{"formula": "Sr₂Au", "sg": "Pnnm", "xc": "HSE06 hybrid DFT", "computed bandgap [eV]": 0.0}